DFT results

tetragonal intermetallic VMnAl₂ [P4/mmm, no. 123]
functional: HSE06
electronic density of states near the Fermi level (within about 0.4 eV): 0.396 states/eV per atom
near-E_F spin polarization: -40.94 %
maximum spin magnetic moment on a single atom: 3.816 Bohr magnetons

tetragonal intermetallic MgGa₆Al [P4/mmm, no. 123], Sn substitutional on Ga (Sn_Ga) (next to 8 Ga and 4 Mg), 8.33% Sn doping
functional: LDA
electronic density of states near the Fermi level (within about 0.4 eV): 0.366 states/eV per atom

tetragonal Hf₄CN [I4₁md, no. 109], O substitutional on N (O_N), 1 out of 6
functional: MVS
electronic density of states near the Fermi level (within about 0.4 eV): 0.376 states/eV per atom

L21 TiCu₂Al, vanadium substitutional on Ti, 12.5% V doping
functional: HSE06
electronic density of states near the Fermi level (within about 0.4 eV): 0.281 states/eV per atom
near-E_F spin polarization: 6.56 %
total spin moment m_s of the cell: 2.141 Bohr magnetons
maximum spin magnetic moment on a single atom: 2.484 Bohr magnetons

La2Pt3As [Fmmm]
functional: PBEsol
electronic density of states near the Fermi level (within about 0.4 eV): 0.491 states/eV per atom

monoclinic intermetallic TiMo₃Al₁₂ [Cm, no. 8], W substitutional on Mo (W_Mo) (site 1 of 3), 1 out of 6
functional: r2SCAN+SOC
remark: doubtful: the average over energy may be far from the value at the Fermi level itself, and can even change the other way
electronic density of states near the Fermi level (within about 0.4 eV): 0.358 states/eV per atom

monoclinic NbW₃SSe₇ [Pm, no. 6]
functional: rev-vdW-DF2
electronic density of states near the Fermi level (within about 0.4 eV): 0.346 states/eV per atom

rhombohedral intermetallic Mg₄PtSn [R3̄m, no. 166], In substitutional on Mg (In_Mg) (10-fold site), 6.25% In doping
functional: r2SCAN+SOC
remark: doubtful: the k-mesh, or the interpolation on it, may be too coarse
electronic density of states near the Fermi level (within about 0.4 eV): 0.348 states/eV per atom